{"compound": "interstitial Zn near the interface in model 2 of a-SiO2 on a-InGaZnO4", "system": "within amorphous SiO2, 0.7 Å off interface 1, attached to 4 O in charge state q = +2, to 4 O in charge state q = 0", "method": "HSE06", "remark": "one site in one model; a metastable level; includes a wider rearrangement of the stack; not converged with the cell's size; this method missed its lab check", "(+1/0) charge transition level above the VBM of amorphous InGaZnO4 [eV]": 1.97, "CTL (+1/0) depth below the a-InGaZnO4 CBM [eV]": 0.65, "(+1/0) charge transition level above the VBM of amorphous SiO2 [eV]": 3.41, "CTL (+1/0) depth below the a-SiO2 CBM [eV]": 4.07}
{"compound": "IrSi", "space_group": "Pnma", "system": "Ni dissolved, chemical-potential range limited by precipitation of the pure elements or by vacancies forming spontaneously, without other compounds as competing phases", "method": "r2SCAN", "remark": "this method missed its lab check; this route is in doubt", "equilibrium activation energy for diffusion by the Ir vacancy mechanism, relative to its most stable site (Ir-rich limit) [eV]": 4.84, "equilibrium activation energy Q for diffusion via Si vacancies in the Ir-rich limit, measured from its lowest-energy site [eV]": 3.57, "equilibrium activation energy Q for diffusion via Ir vacancies in the Si-rich limit, measured from its lowest-energy site [eV]": 3.37, "equilibrium activation energy for diffusion by the Si vacancy mechanism, relative to its most stable site (Si-rich limit) [eV]": 7.95}
{"compound": "non-crystalline In–Ga–Zn oxide with [In]:[Ga]:[Zn] = 2:1:3", "system": "Zn atom (bonded to 4 O; 3.94 Å from the defect) at an O vacancy (charge 0; the missing O was bonded to 2 In and 1 Zn; nearest metals In at 1.7 Å, In at 2.2 Å, Zn at 2.4 Å, In at 3.0 Å and In at 3.1 Å)", "method": "r2SCAN", "remark": "such values missed their lab check; a learned potential made the glass", "nuclear quadrupole coupling constant C_Q of ⁶⁷Zn [MHz]": -13.6, "asymmetry ηQ of the quadrupole coupling tensor": 0.52}
{"compound": "CH3O adsorbed on the Ru(10-15) surface precovered with 8.9 × 10^14 CO/cm²", "system": "simulation cell of 1.35 nm² in the surface plane", "method": "rev-vdW-DF2", "remark": "this method missed its lab check on clean surfaces; the layer rearranges into a higher form than its reference, and a lower one may exist; the search may have missed a lower arrangement of the layer", "ΔEf (vs. CH4(g), H2O(g), H2(g)) [eV]": 0.23, "E_ads − E_ads(clean surface), positive if weaker [eV]": 0.26}